1. α-quartz SiO2 [P3221], C on O's site next to Mg on Si's site, charge -1, spin 1/2, about C1 symmetry, nucleus: Si with 4 O at 1.60 to 1.63 Å, 2.9 Å from the atom with the most spin: DD-PBE0 on HSE06 geometries net unpaired spin inside the atomic Voronoi polyhedron 0.009 electrons
2. diamond cubic Si [Fd-3m], Al on Si's site next to In on Si's site, charge -1, spin 1/2, about C3v symmetry, nucleus: Si with 3 Si at 2.34 to 2.35 Å and 1 Al at 2.39 Å, 2.39 Å from the atom with the most spin, mean of 3 alike: r2SCAN on HSE06 geometries net unpaired spin inside the atomic Voronoi polyhedron 0.024 electrons
3. monoclinic HfO2 [P21/c], Sc on Hf's site, charge 0, spin 1/2, about C1 symmetry, nucleus: Sc with 7 O at 2.05 to 2.33 Å, part of the defect, 2.19 Å from the atom with the most spin: HSE06 (remark: a lower, rearranged state exists) net unpaired spin inside the atomic Voronoi polyhedron -0.009 electrons, integrated s spin density inside the atomic PAW sphere -0.001 electrons, spin-up minus spin-down p occupation in the atom's PAW sphere -0.002 electrons, d-orbital spin population in the atom's PAW sphere -0.009 electrons
4. 4H-SiC [P63mc], P on Si's site next to interstitial C, 4H polytype, charge +1, spin 1, on the hexagonal site of Si, about Cs symmetry, nucleus: Si with 4 C at 1.82 to 1.90 Å, 2.56 Å from the atom with the most spin: PBEsol on HSE06 geometries net unpaired spin inside the atomic Voronoi polyhedron 0.042 electrons